First-principles data

## 2H-WTe2 (P63/mmc), +1.5% biaxial strain in the (0001) plane
PBE0@PBE results
calculated Eg^dir: 2.006 eV

## tetragonal Sb2O5 (I4/mmm)
PBE results
density of states N(E) averaged over approximately EF ± 0.2 eV: 0.186 states/eV per atom

## TeSe5 (P1)
PBEsol results
volume: 25.3 Å³ per atom

## WMoS3Se, sheet, +1.6% uniaxial strain in its plane, at right angles to a shortest lattice vector
Stillinger-Weber (force field) results
E(ε) − E(0): 2.478 meV per atom
in-plane uniaxial stress (+ tensile, − compressive): 1.695 N/m

## trigonal CoNiCu2 (P3m1), -2.4% equibiaxial strain in (0001)
PBE results
density of states N(E) averaged over approximately EF ± 0.2 eV: 0.638 states/eV per atom
DOS spin polarization near EF: -34.27 %
largest single-site spin moment (m_max): 1.644 Bohr magnetons

## TiRu3CN3 (P3m1), on the lattice of TiMo3CN3
PBE results
density of states N(E) averaged over approximately EF ± 0.2 eV: 0.807 states/eV per atom
DOS spin polarization near EF: -0.67 %
largest single-site spin moment (m_max): 0.372 Bohr magnetons

## trigonal Pb4C3Ge (P3m1)
LAK results
density of states N(E) averaged over approximately EF ± 0.2 eV: 0.255 states/eV per atom

## EuCo2Cd3 (Cmcm)
PBE+U results
largest single-site spin moment (m_max): 6.790 Bohr magnetons

## beta-Ge3N4
PBE0@PBE results
calculated Eg: 4.16 eV

## AgCu2Sn (Pmm2), -1.5% uniaxial strain along [001]
PBEsol results
volume: 15.3 Å³ per atom

## trigonal Ge6O (P-31m), pressurized to 20 GPa
GFN1-xTB (tight binding) results
remark: doubtful: it relaxed to a cell whose proportions differ from the given one's by over 8%
density of states N(E) averaged over approximately EF ± 0.2 eV: 0.568 states/eV per atom

## monoclinic AlGaHfMoO8 (Cm), +1.2% equibiaxial strain in (010)
r2SCAN results
lattice constant a: 12.62 Å
length of lattice vector b: 3.776 Å
c: 6.570 Å
density: 5.552 g/cm3
average nearest-neighbor distance: 1.854 Å
minimum first-shell distance around Mo: 1.767 Å

## trigonal Al2BAs3 (P3m1)
LDA results
remark: doubtful: the gap is so narrow that the bands may be inverted
electron effective mass m*: 0.10 m_0

## tetragonal MoFeGa (I4mm)
RPBE results
remark: doubtful
volume: 13.6 Å³ per atom

## trigonal ZrPCl (P3m1), -2.4% equibiaxial strain in (0001)
HSE06 results
calculated Eg^dir: 2.395 eV

## monoclinic Hf4Se5Te3 (Cm), Cm site ordering, fraction of unlike pairs = 50%
optB88-vdW results
remark: doubtful: it includes the strain energy of another functional's geometry
E − E(Cm order, 33% unlike pairs): 1.361 meV per atom

## tetragonal Pb3Ti2SnO9 (P4mm), -0.8% equibiaxial strain in (001)
PBEsol results
calculated Eg^dir: 2.282 eV

## ScSbTe3, sheet
PBEsol results
average nearest-neighbor distance: 2.897 Å
separation of the outermost nuclei along the surface normal: 7.187 Å
lattice constant a: 4.130 Å
length of lattice vector b: 7.221 Å
mean distance between the scandium site and the 6 closest atoms: 2.929 Å

## MgSn3O4, 2D form
PBE results
remark: doubtful
E_vac − E_VBM: 5.29 eV

## hexagonal Na3Sb
r2SCAN results
calculated Eg^dir: 0.983 eV
expt.: band gap = 1.1 eV (hexagonal, Na3As type, n-type)

## Al2B4N5Sb (P3m1)
LDA results
density of states N(E) averaged over approximately EF ± 0.4 eV: 0.212 states/eV per atom

## tetragonal RbCrF4 (P4/mbm)
PBE+U results
largest single-site spin moment (m_max): 2.900 Bohr magnetons

## monoclinic IrNi7Si8 (Cm), +2% equibiaxial strain in (001)
PET-OMat-S (machine-learned potential) results
volume: 12.7 Å³ per atom

## ideal β-cristobalite GeO2 (Fd-3m)
LDA results
remark: without LO-TO splitting
highest-frequency Γ mode without LO–TO splitting: 1105 cm^-1
expt.: GeO2 (rutile, P42/mnm): highest zone-centre phonon = 870 cm⁻¹ (single crystal, B2g, Raman)

## trigonal CSi2 (P-3m1), uniaxial [11-20] strain of +1.5%
PBEsol results
volume: 12.9 Å³ per atom

## monoclinic In3GaP3Sb (Pm), uniaxial [010] strain of +0.5%
PBEsol results
largest P–ligand distance in the first coordination shell: 2.646 Å
average lateral strain: -0.130 %

## tetragonal HgCd2SeTe2 (I-4m2)
PET-OMat-S (machine-learned potential) results
volume: 34.3 Å³ per atom

## trigonal Cd3S2Te (P3m1)
PET-OMAD-S (machine-learned potential) results
minimum optical phonon frequency ω_min at the Γ point (imaginary modes negative): 14.36 cm^-1

## NbP2 (C2/m)
PBEsol results
formation energy per atom: -0.81 eV/atom

## WMoTe4, sheet
HSE06@PBE results
calculated Eg^dir: 1.551 eV

## TiSe2, 2D form
GFN1-xTB (tight binding) results
minimum optical phonon frequency ω_min at the Γ point (imaginary modes negative): 143.4 cm^-1

## trigonal Sn4S3Se5 (P3m1), lattice fixed to that of Mo4S3Se5
PBE+D3(BJ) results
density of states N(E) averaged over approximately EF ± 0.4 eV: 0.601 states/eV per atom